Ca3Cu3Si in C2/m, monoclinic by r2SCAN => ε1 at 633 nm -7.7, imaginary part of the dielectric function at 633 nm 10
LaSc2Pd4Zn in R-3m by r2SCAN => ε1 at 633 nm -6.5, imaginary part of the dielectric function at 633 nm 8.1